Calculated properties

SnSiS2Se2 (space group P2/m) | PBE+D3(BJ) | lowest zone-center optical phonon frequency (negative if imaginary): 94.14 1/cm
Ga3AlN4 (space group P3m1), -0.75% uniaxial strain along [0001] | DFT (PBE) | lowest zone-center optical phonon frequency (negative if imaginary): 108.9 1/cm | one-third of the trace of the high-frequency dielectric tensor: 5.518 | zero-frequency electronic refractive index (directional average): 2.349 | birefringence (ne − no): 0.028
orthorhombic Ge3SSe2 (space group Immm) | rev-vdW-DF2 | lowest zone-center optical phonon frequency (negative if imaginary): -111.6 1/cm
hexagonal V6PbGe (space group P-6m2) | PET-OMAD-S (machine-learned potential) | lowest zone-center optical phonon frequency (negative if imaginary): 68.12 1/cm
hcp Hf (space group P6_3/mmc) | DFT (PBEsol) | lowest zone-center optical phonon frequency (negative if imaginary): 79.78 1/cm
MnIrB2P2 (space group P1) | PET-OMat-S (machine-learned potential) (remark: doubtful: this method may have relaxed the cell to another structure than the given one) | lowest zone-center optical phonon frequency (negative if imaginary): 135.2 1/cm
trigonal ordered Cd0.5Zn0.5S0.5Se0.5 (space group P3m1) | Stillinger-Weber (force field) | lowest zone-center optical phonon frequency (negative if imaginary): 93.69 1/cm
SnSi5 (space group Imm2) | GFN1-xTB (tight binding) | lowest zone-center optical phonon frequency (negative if imaginary): 73.43 1/cm
HT-LiCoO2, (11-20) biaxial strain, ε∥ = -1.5%, ε⊥ = 0 | DFT (PBEsol) | lowest zone-center optical phonon frequency (negative if imaginary): 268.6 1/cm
MoSSe, free-standing 2D crystal | r2SCAN meta-GGA | lowest zone-center optical phonon frequency (negative if imaginary): 131.4 1/cm
SiO2 (space group Fd-3m), +2.4% uniaxial strain along [111] | DFT (PBEsol) | lowest zone-center optical phonon frequency (negative if imaginary): -89.01 1/cm
orthorhombic CsO (space group Immm), at 2 GPa | PET-MAD-S 1.6 (machine-learned potential) | lowest zone-center optical phonon frequency (negative if imaginary): 78.27 1/cm
rhombohedral ordered NaTa0.5Nb0.5O3 (space group R3), +1.5% (0001) biaxial strain | r2SCAN meta-GGA | lowest zone-center optical phonon frequency (negative if imaginary): 142.0 1/cm
trigonal Al3P2As (space group P3m1), (10-10) biaxial strain, ε∥ = +2.25%, ε⊥ = 0 | GFN1-xTB (tight binding) | lowest zone-center optical phonon frequency (negative if imaginary): 64.39 1/cm
tetragonal ordered Sc0.75In0.25N (space group P4/mmm), uniaxially strained by +2% along [100] | DFT (PBEsol) | lowest zone-center optical phonon frequency (negative if imaginary): 116.3 1/cm
WMoO6 (space group Amm2) | DFT (PBE) | lowest zone-center optical phonon frequency (negative if imaginary): 81.56 1/cm | one-third of the trace of the high-frequency dielectric tensor: 5.683 | zero-frequency electronic refractive index (directional average): 2.384